Relaxed structures from a DFT study of SiMe3(NMe2) adsorbed on AlN(0001), with OH on three in four of the top Al atoms and H2O on the rest

They can include metastable forms and reference structures, such as a clean host or a free molecule. Learned potentials proposed many of the starting structures, and made any amorphous part.

A slab (Al48C5H39N49O12Si), relaxed in r2SCAN+rVV10 with the first 57 atoms held:
154
Lattice="10.7517 0 0 -5.3759 9.3113 0 0 0 32" pbc="T T F"
H 1.787 0.009 5.001
H -0.886 1.552 5
H 1.787 3.095 5.001
H 7.163 3.113 5
H 4.49 4.656 5.001
H 1.786 6.216 5.001
H 7.163 6.199 5.001
H -0.886 7.76 5.001
H 1.787 9.302 5.001
N 7.169 0.002 6.023
N 4.48 1.552 6.023
N 9.854 1.552 6.022
N 1.793 3.105 6.023
N 7.169 3.102 6.023
N -0.896 4.656 6.023
N 4.478 4.656 6.023
N -3.583 6.209 6.023
N 1.793 6.206 6.023
N -0.898 7.76 6.023
N 4.48 7.759 6.023
N -3.583 9.31 6.023
Al 3.62 0.064 6.588
Al 0.896 1.552 6.617
Al 6.199 1.552 6.587
Al 3.621 3.04 6.587
Al -1.756 3.167 6.588
Al 0.823 4.655 6.587
Al 6.272 4.655 6.618
Al -1.755 6.144 6.587
Al 3.62 6.271 6.587
Al 0.896 7.76 6.617
Al 6.199 7.759 6.587
Al 3.621 9.248 6.588
N 3.584 0 8.482
N 8.96 0 8.482
N 0.896 1.552 8.482
N 6.272 1.552 8.482
N -1.792 3.104 8.482
N 3.584 3.104 8.482
N 0.896 4.656 8.482
N 6.272 4.656 8.482
N -1.792 6.207 8.482
N 3.584 6.207 8.482
N -4.48 7.759 8.482
N 0.896 7.759 8.482
Al 1.792 0 9.071
Al 7.168 0 9.071
Al -0.896 1.552 9.071
Al 4.48 1.552 9.071
Al 1.792 3.104 9.071
Al 7.168 3.104 9.071
Al -0.896 4.656 9.071
Al 4.48 4.656 9.071
Al -3.584 6.207 9.071
Al 1.792 6.207 9.071
Al -0.896 7.759 9.071
Al 4.48 7.759 9.071
N 1.782 0.009 10.948
N 9.847 1.557 10.945
N 7.161 3.109 10.95
N 7.173 6.197 10.946
N 4.484 7.753 10.945
N 4.484 1.554 10.954
N 1.797 3.106 10.958
N -0.883 4.65 10.955
N 4.483 4.654 10.955
N 1.788 6.211 10.961
N -0.896 7.762 10.955
N 1.79 9.305 10.957
Al 3.576 0.01 11.546
Al 6.277 7.748 11.548
Al 0.88 1.566 11.558
Al 6.276 1.557 11.569
Al 3.59 3.104 11.587
Al 8.949 3.111 11.573
Al 0.904 4.654 11.596
Al 6.271 4.656 11.588
Al -1.787 6.194 11.557
Al 3.587 6.205 11.571
Al 0.893 7.757 11.573
Al 3.592 9.305 11.551
N 3.55 0.007 13.426
N 0.856 1.563 13.429
N 8.936 3.119 13.446
N -1.77 6.193 13.43
N 3.588 6.215 13.446
N -4.458 7.747 13.421
N 3.593 9.29 13.423
N 6.286 1.543 13.454
N 3.603 3.091 13.476
N 0.925 4.654 13.497
N 6.272 4.668 13.465
N 0.873 7.768 13.475
Al 1.755 0.011 13.959
Al 9.809 1.56 14.043
Al -0.929 7.759 13.98
Al 1.808 9.31 13.995
Al 4.49 1.526 14.073
Al 1.802 3.072 14.087
Al 7.155 3.114 14.108
Al -0.886 4.638 14.087
Al 4.48 4.669 14.086
Al -3.563 6.206 14.063
Al 1.81 6.222 14.083
Al 4.504 7.752 14.051
O 1.513 0.064 15.795
O 4.527 1.137 15.795
O 9.517 1.45 15.773
O 1.797 2.709 15.811
O 6.857 3.182 15.822
O -0.956 4.525 15.829
O 4.379 4.803 15.834
O -3.356 6.399 15.817
O 1.883 6.493 15.83
O -1.183 7.836 15.806
O 4.715 7.897 15.804
O 2.006 9.125 15.833
H -2.064 7.362 16.019
H -4.727 8.882 16.017
H 8.222 0.291 16.094
H 1.496 1.03 16.066
H 2.058 8.133 16.05
H -1.165 8.802 16.078
H -1.195 2.307 16.221
H -3.017 5.587 16.221
H 4.937 7.053 16.22
H 5.254 1.559 16.268
H 2.545 3.045 16.317
H 5.116 4.341 16.258
H -0.215 4.891 16.321
H 2.613 6.018 16.254
H 7.436 2.899 16.551
H 0.166 2.864 17.811
H 9.51 0.03 17.866
H 6.902 4.606 18.089
H 5.724 2.603 18.165
H -2.115 4.674 18.407
N 7.787 2.753 18.533
H 6.514 1.072 18.567
C 7.704 4.202 18.716
C 6.487 2.138 18.799
C 9.234 0.181 18.91
C -0.024 2.859 18.886
H 2.924 8.958 19.103
H -0.002 3.893 19.24
Si 9.148 1.988 19.36
H 0.815 2.341 19.361
H 4.628 9.015 19.524
H 6.16 2.261 19.843
H 7.484 4.491 19.755
C 8.918 2.133 21.216
H 8.835 3.173 21.54
H 8.025 1.605 21.558
H -0.979 1.696 21.741

A slab (Al48C5H39N49O12Si), relaxed in r2SCAN+rVV10 with the first 57 atoms held:
154
Lattice="10.7517 0 0 -5.3759 9.3113 0 0 0 32" pbc="T T F"
H 1.787 0.009 5.001
H -0.886 1.552 5
H 1.787 3.095 5.001
H 7.163 3.113 5
H 4.49 4.656 5.001
H 1.786 6.216 5.001
H 7.163 6.199 5.001
H -0.886 7.76 5.001
H 1.787 9.302 5.001
N 7.169 0.002 6.023
N 4.48 1.552 6.023
N 9.854 1.552 6.022
N 1.793 3.105 6.023
N 7.169 3.102 6.023
N -0.896 4.656 6.023
N 4.478 4.656 6.023
N -3.583 6.209 6.023
N 1.793 6.206 6.023
N -0.898 7.76 6.023
N 4.48 7.759 6.023
N -3.583 9.31 6.023
Al 3.62 0.064 6.588
Al 0.896 1.552 6.617
Al 6.199 1.552 6.587
Al 3.621 3.04 6.587
Al -1.756 3.167 6.588
Al 0.823 4.655 6.587
Al 6.272 4.655 6.618
Al -1.755 6.144 6.587
Al 3.62 6.271 6.587
Al 0.896 7.76 6.617
Al 6.199 7.759 6.587
Al 3.621 9.248 6.588
N 3.584 0 8.482
N 8.96 0 8.482
N 0.896 1.552 8.482
N 6.272 1.552 8.482
N -1.792 3.104 8.482
N 3.584 3.104 8.482
N 0.896 4.656 8.482
N 6.272 4.656 8.482
N -1.792 6.207 8.482
N 3.584 6.207 8.482
N -4.48 7.759 8.482
N 0.896 7.759 8.482
Al 1.792 0 9.071
Al 7.168 0 9.071
Al -0.896 1.552 9.071
Al 4.48 1.552 9.071
Al 1.792 3.104 9.071
Al 7.168 3.104 9.071
Al -0.896 4.656 9.071
Al 4.48 4.656 9.071
Al -3.584 6.207 9.071
Al 1.792 6.207 9.071
Al -0.896 7.759 9.071
Al 4.48 7.759 9.071
N 1.781 0.009 10.948
N 9.847 1.557 10.945
N 7.172 6.198 10.945
N 4.484 7.754 10.945
N 4.484 1.555 10.954
N 1.797 3.105 10.958
N 7.162 3.11 10.95
N -0.884 4.65 10.956
N 4.484 4.655 10.955
N 1.788 6.211 10.96
N -0.895 7.763 10.954
N 1.79 9.305 10.956
Al 3.575 0.011 11.545
Al 6.276 7.749 11.549
Al 0.879 1.566 11.56
Al 6.276 1.558 11.569
Al 3.591 3.105 11.585
Al 8.949 3.11 11.576
Al 0.905 4.654 11.593
Al 6.272 4.657 11.589
Al -1.788 6.196 11.555
Al 3.587 6.206 11.571
Al 0.894 7.758 11.573
Al 3.593 9.306 11.553
N 3.549 0.009 13.427
N 0.855 1.564 13.431
N -1.771 6.198 13.427
N 3.588 6.215 13.445
N -4.459 7.748 13.422
N 3.594 9.292 13.426
N 6.286 1.543 13.452
N 3.604 3.093 13.473
N 8.937 3.117 13.453
N 0.925 4.652 13.492
N 6.275 4.669 13.467
N 0.874 7.768 13.474
Al 1.753 0.012 13.962
Al 7.185 0 13.998
Al -0.928 7.762 13.977
Al 4.49 1.528 14.07
Al 9.811 1.558 14.056
Al 1.804 3.072 14.084
Al 7.155 3.111 14.113
Al -0.886 4.642 14.073
Al 4.482 4.669 14.085
Al -3.562 6.21 14.065
Al 1.809 6.22 14.079
Al 4.503 7.752 14.054
O 1.511 0.061 15.797
O 4.554 1.152 15.795
O 9.535 1.427 15.789
O 1.805 2.71 15.807
O 6.842 3.084 15.824
O -0.967 4.559 15.816
O 4.372 4.804 15.832
O -3.357 6.397 15.818
O 1.871 6.471 15.829
O -1.162 7.872 15.807
O 4.714 7.884 15.807
O 2.018 9.1 15.828
H -2.043 7.43 16.036
H 2.06 8.108 16.042
H -4.729 8.88 16.022
H 8.236 0.258 16.094
H 1.491 1.026 16.071
H -1.119 8.848 16.066
H 5.303 1.586 16.229
H -2.94 5.614 16.205
H 2.603 5.995 16.249
H 4.941 7.035 16.211
H -1.178 2.272 16.257
H 2.554 3.044 16.311
H 5.103 4.343 16.266
H -0.231 4.95 16.297
H 7.452 3.166 16.578
H 0.188 3.14 17.719
H -1.535 5.903 17.928
H 6.87 1.325 18.055
H 5.726 3.377 18.202
H 8.565 1.195 18.524
H 6.581 4.887 18.537
N 7.785 3.153 18.551
C 7.63 1.711 18.743
C -0.008 3.021 18.786
C 6.515 3.832 18.81
H -0.007 1.952 19.011
C -1.524 5.695 18.999
H 0.841 3.458 19.323
Si -1.569 3.865 19.359
H -0.603 6.122 19.405
H -2.358 6.23 19.46
H 7.316 1.451 19.765
H 6.198 3.761 19.861
C -1.72 3.627 21.214
H 9.032 2.57 21.49
H 8.118 4.075 21.61
H -0.878 4.098 21.73

A slab (Al48C5H39N49O12Si), relaxed in r2SCAN+rVV10 with the first 57 atoms held:
154
Lattice="10.7517 0 0 -5.3759 9.3113 0 0 0 32" pbc="T T F"
H 1.787 0.009 5.001
H -0.886 1.552 5
H 1.787 3.095 5.001
H 7.163 3.113 5
H 4.49 4.656 5.001
H 1.786 6.216 5.001
H 7.163 6.199 5.001
H -0.886 7.76 5.001
H 1.787 9.302 5.001
N 7.169 0.002 6.023
N 4.48 1.552 6.023
N 9.854 1.552 6.022
N 1.793 3.105 6.023
N 7.169 3.102 6.023
N -0.896 4.656 6.023
N 4.478 4.656 6.023
N -3.583 6.209 6.023
N 1.793 6.206 6.023
N -0.898 7.76 6.023
N 4.48 7.759 6.023
N -3.583 9.31 6.023
Al 3.62 0.064 6.588
Al 0.896 1.552 6.617
Al 6.199 1.552 6.587
Al 3.621 3.04 6.587
Al -1.756 3.167 6.588
Al 0.823 4.655 6.587
Al 6.272 4.655 6.618
Al -1.755 6.144 6.587
Al 3.62 6.271 6.587
Al 0.896 7.76 6.617
Al 6.199 7.759 6.587
Al 3.621 9.248 6.588
N 3.584 0 8.482
N 8.96 0 8.482
N 0.896 1.552 8.482
N 6.272 1.552 8.482
N -1.792 3.104 8.482
N 3.584 3.104 8.482
N 0.896 4.656 8.482
N 6.272 4.656 8.482
N -1.792 6.207 8.482
N 3.584 6.207 8.482
N -4.48 7.759 8.482
N 0.896 7.759 8.482
Al 1.792 0 9.071
Al 7.168 0 9.071
Al -0.896 1.552 9.071
Al 4.48 1.552 9.071
Al 1.792 3.104 9.071
Al 7.168 3.104 9.071
Al -0.896 4.656 9.071
Al 4.48 4.656 9.071
Al -3.584 6.207 9.071
Al 1.792 6.207 9.071
Al -0.896 7.759 9.071
Al 4.48 7.759 9.071
N 1.782 0.009 10.948
N 9.847 1.557 10.945
N 7.17 6.197 10.945
N 4.484 7.753 10.944
N 4.486 1.554 10.956
N 1.797 3.103 10.956
N 7.163 3.109 10.953
N -0.884 4.649 10.954
N 4.483 4.654 10.955
N 1.789 6.212 10.959
N -0.896 7.762 10.953
N 1.789 9.306 10.959
Al 3.577 0.01 11.546
Al 6.277 7.749 11.547
Al 0.879 1.565 11.56
Al 6.277 1.559 11.576
Al 3.59 3.103 11.585
Al 8.952 3.11 11.578
Al 0.906 4.653 11.589
Al 6.27 4.655 11.587
Al -1.788 6.195 11.552
Al 3.588 6.206 11.571
Al 0.892 7.756 11.572
Al 3.593 9.305 11.552
N 3.553 0.007 13.426
N 0.853 1.562 13.433
N -1.776 6.196 13.42
N 3.59 6.214 13.447
N -4.458 7.749 13.419
N 3.594 9.29 13.421
N 6.29 1.548 13.469
N 3.601 3.09 13.472
N 8.944 3.12 13.457
N 0.93 4.651 13.483
N 6.27 4.665 13.466
N 0.871 7.764 13.474
Al 1.757 0.011 13.961
Al -0.933 7.756 13.979
Al 1.809 9.304 13.994
Al 4.487 1.529 14.075
Al 9.809 1.558 14.058
Al 1.8 3.072 14.085
Al 7.163 3.122 14.115
Al -0.88 4.648 14.078
Al 4.478 4.665 14.084
Al -3.565 6.206 14.056
Al 1.81 6.216 14.076
Al 4.505 7.753 14.053
O 1.52 0.071 15.797
O 4.49 1.146 15.793
O 9.496 1.374 15.777
O 1.797 2.702 15.809
O 6.94 3.245 15.848
O -0.892 4.618 15.816
O 4.38 4.774 15.833
O -3.382 6.395 15.812
O 1.876 6.46 15.828
O -1.205 7.818 15.804
O 4.715 7.881 15.806
O 2.027 9.092 15.819
H -2.077 7.319 16.015
H 2.064 8.101 16.038
H -4.721 8.9 16.023
H 8.264 0.25 16.056
H 1.514 1.046 16.056
H -1.211 8.776 16.09
H -0.145 5.047 16.244
H -3.129 5.561 16.232
H 2.611 5.989 16.246
H 4.974 7.041 16.208
H 5.142 1.604 16.334
H 2.552 3.029 16.308
H 5.126 4.345 16.274
H -1.204 2.127 16.381
H 7.602 2.93 16.476
H 6.335 0.838 17.762
H 0.036 3.46 17.883
H -1.954 4.805 18.003
H 3.921 9.069 18.031
H 0.011 1.786 18.43
N 8.899 2.772 18.507
H 5.829 2.299 18.633
C -0.393 2.781 18.624
H 7.288 4.131 18.632
C 6.332 1.335 18.733
C -2.377 4.118 18.74
C 3.626 9.195 19.076
H 2.989 8.347 19.343
H 5.733 0.722 19.413
Si 8.081 1.48 19.374
H -0.053 3.104 19.621
H -2.127 4.496 19.744
H 4.529 9.126 19.687
C 8.035 1.845 21.212
H 7.427 2.725 21.435
H 9.036 2.023 21.612
H 7.607 1.004 21.763

A slab (Al48C5H39N49O12Si), relaxed in r2SCAN+rVV10 with the first 57 atoms held:
154
Lattice="10.7517 0 0 -5.3759 9.3113 0 0 0 32" pbc="T T F"
H 1.787 0.009 5.001
H -0.886 1.552 5
H 1.787 3.095 5.001
H 7.163 3.113 5
H 4.49 4.656 5.001
H 1.786 6.216 5.001
H 7.163 6.199 5.001
H -0.886 7.76 5.001
H 1.787 9.302 5.001
N 7.169 0.002 6.023
N 4.48 1.552 6.023
N 9.854 1.552 6.022
N 1.793 3.105 6.023
N 7.169 3.102 6.023
N -0.896 4.656 6.023
N 4.478 4.656 6.023
N -3.583 6.209 6.023
N 1.793 6.206 6.023
N -0.898 7.76 6.023
N 4.48 7.759 6.023
N -3.583 9.31 6.023
Al 3.62 0.064 6.588
Al 0.896 1.552 6.617
Al 6.199 1.552 6.587
Al 3.621 3.04 6.587
Al -1.756 3.167 6.588
Al 0.823 4.655 6.587
Al 6.272 4.655 6.618
Al -1.755 6.144 6.587
Al 3.62 6.271 6.587
Al 0.896 7.76 6.617
Al 6.199 7.759 6.587
Al 3.621 9.248 6.588
N 3.584 0 8.482
N 8.96 0 8.482
N 0.896 1.552 8.482
N 6.272 1.552 8.482
N -1.792 3.104 8.482
N 3.584 3.104 8.482
N 0.896 4.656 8.482
N 6.272 4.656 8.482
N -1.792 6.207 8.482
N 3.584 6.207 8.482
N -4.48 7.759 8.482
N 0.896 7.759 8.482
Al 1.792 0 9.071
Al 7.168 0 9.071
Al -0.896 1.552 9.071
Al 4.48 1.552 9.071
Al 1.792 3.104 9.071
Al 7.168 3.104 9.071
Al -0.896 4.656 9.071
Al 4.48 4.656 9.071
Al -3.584 6.207 9.071
Al 1.792 6.207 9.071
Al -0.896 7.759 9.071
Al 4.48 7.759 9.071
N 1.783 0.007 10.946
N 9.848 1.556 10.944
N 7.172 6.197 10.945
N 4.484 7.755 10.945
N 4.483 1.556 10.957
N 1.798 3.106 10.958
N 7.162 3.108 10.951
N -0.883 4.65 10.953
N 4.481 4.652 10.957
N 1.787 6.212 10.961
N -0.896 7.761 10.955
N 1.79 9.306 10.957
Al 3.576 0.01 11.546
Al 6.276 7.748 11.547
Al 0.882 1.564 11.556
Al 6.275 1.557 11.571
Al 3.587 3.103 11.597
Al 8.953 3.11 11.571
Al 0.903 4.653 11.594
Al 6.27 4.656 11.584
Al -1.787 6.193 11.557
Al 3.588 6.207 11.568
Al 0.893 7.759 11.572
Al 3.593 9.307 11.555
N 3.552 0.005 13.426
N 0.861 1.559 13.42
N 8.941 3.118 13.444
N -1.772 6.191 13.43
N 3.589 6.218 13.44
N -4.459 7.745 13.42
N 3.593 9.296 13.429
N 6.285 1.544 13.458
N 3.596 3.091 13.494
N 0.921 4.656 13.493
N 6.27 4.667 13.461
N 0.873 7.771 13.473
Al 1.755 0.008 13.957
Al 7.185 -0.001 14.002
Al -0.93 7.757 13.977
Al 4.488 1.523 14.082
Al 9.819 1.561 14.051
Al 1.788 3.076 14.103
Al 7.157 3.119 14.088
Al -0.888 4.637 14.091
Al 4.48 4.674 14.085
Al -3.566 6.206 14.063
Al 1.81 6.221 14.062
Al 4.505 7.755 14.056
O 1.524 0.099 15.788
O 4.545 1.099 15.792
O 9.522 1.475 15.787
O 1.656 2.674 15.797
O 6.92 3.193 15.828
O -0.963 4.516 15.833
O 4.418 4.868 15.825
O -3.367 6.402 15.817
O 1.887 6.474 15.813
O -1.186 7.81 15.803
O 4.702 7.909 15.806
O 2.019 9.079 15.838
H 1.491 1.099 16.009
H -2.067 7.331 16.017
H 2.048 8.075 16.027
H -4.712 8.93 16.02
H 8.246 0.191 16.121
H -1.166 8.774 16.085
H -0.956 2.289 16.232
H -3.091 5.574 16.236
H 2.629 6.003 16.222
H 4.959 7.069 16.212
H 5.221 1.56 16.302
H 5.102 4.37 16.291
H -0.281 4.962 16.343
H 7.639 2.834 16.354
H 1.83 3.218 16.59
H 0.491 6.393 17.743
H 3.095 1.876 17.964
H 3.754 5.779 17.991
H 0.689 1.776 18.078
H 3.946 3.344 18.438
N 1.848 3.481 18.519
H -0.237 3.181 18.607
C 3.086 2.714 18.669
C 0.688 2.624 18.769
H -0.6 5.467 18.793
C 0.339 6.025 18.759
C 3.407 5.928 19.016
H 3.279 7.003 19.174
Si 1.804 5.034 19.355
H 0.213 6.898 19.406
H 3.21 2.306 19.684
H 4.204 5.594 19.684
H 0.676 2.219 19.792
C 1.634 4.761 21.203
H 0.673 4.309 21.462
H 2.423 4.112 21.591
H 1.701 5.711 21.74
